First-principles data

Zn interstitial near the interface of noncrystalline SiO₂ on noncrystalline InGaZnO₄ (model 2), 0.7 Å from interface 1 in a-SiO₂, bonded to 4 O for q = +2 and to 4 O for q = 0 / HSE06 (remark: one site in one model; a metastable level; includes a wider rearrangement of the stack; not converged with the cell's size; this method missed its lab check; includes rebonding) / unrelaxed trap level (0 → +1, initial-state geometry) above the valence band top of amorphous InGaZnO₄: 0.67 eV / E(q = +1, geometry of q = 0) − E(q = +1, relaxed geometry): 1.30 eV / configuration coordinate displacement ΔQ for the +1/0 transition: 14.9 amu^½ Å